formula  space group  system  method  remark  result
ordered Mg0.5Hg0.5O  #166  Cu atom occupying a Mg lattice site, on 1 of 13 sublattice sites  MACE-MPA-0 (machine-learned potential)  -  ΔE_sub 4.92 eV
Nb4Rh4AsP3  Pm  -  BEEF-vdW  -  volume per atom 14.7 Å³ per atom
Ag6 Pd2 Pt1  #12  -  HSE  doubtful: it includes the strain energy of another functional's geometry  formation energy from the elements -0.08 eV/atom
Ga2PSb  P1  neutral Ga interstitial, 24-atom cell, from the pure elements  PET-OMat-S (machine-learned potential)  -  ΔEf 1.74 eV
Au3 Mg2 Ti1  #123  (110) surface plane, 8.9 Å thick  vdW-DF-C09  -  WF 3.94 eV
Bi1 Sc5 Te4  #71  (010) surface plane, 8.8 Å thick  DFT-LDA  -  DOS near EF (about ±0.2 eV) 0.686 states/eV per atom
F8 Ni2 Pt1  #12  (100) surface plane, 9.2 Å thick  r2SCAN+rVV10  not the ground state  total magnetic moment per atom 0.36 μ_B/atom
TiCoAs  Pnma  (010) surface, 7.3 Å film  SevenNet-l3i5 (machine-learned potential)  -  surface energy per unit area 1.70 J/m^2